Computed values

formula, symmetry, system, functional, remark, result
K₂AuBr₂Cl₂, Cmmm, -1.5% equibiaxial strain in (001), HISS+SOC, -, lowest ω_opt(Γ) (< 0 if imaginary) 46.75 cm-1
Zr2Ti2PdPt3Si4, Fmm2, -, GGA-PBEsol, -, polycrystalline longitudinal elastic wave velocity vl 5.511 km s⁻¹; aggregate shear-wave velocity VS 2.829 km s⁻¹; Debye temperature ΘD from the average sound velocity 362.9 K
CaMn₂P₂, P-3m1, "ε_[0001] = -1.5%, uniaxial", HISS, doubtful, ΔE vs. the undeformed cell 1.516 meV/atom; uniaxial stress (tension positive) -1.529 GPa
Mg2Ir2P, P4/mbm, -, TM, -, enthalpy of formation -0.35 eV per atom
LiSnNO, R3m, -, GGA-PBEsol, doubtful, static k value 11.0
Zr2VFe3, R-3m, at 12 GPa, DFT-LDA, doubtful: the result may owe much to the strain of another method's geometry, density of states within about 0.2 eV of the Fermi energy 1.126 states/eV per atom; spin polarisation of the electronic states near the Fermi level -20.26 %; max. atomic spin moment ms 1.031 μ_B
Pb₃SnS₄, R-3m, +2.4% equibiaxial strain in (0001), r²SCAN, -, lowest ω_opt(Γ) (< 0 if imaginary) -75.56 cm-1
NaKTe, F-43m, -, PET-MAD-S 1.6 (machine-learned potential), -, enthalpy of formation -1.15 eV per atom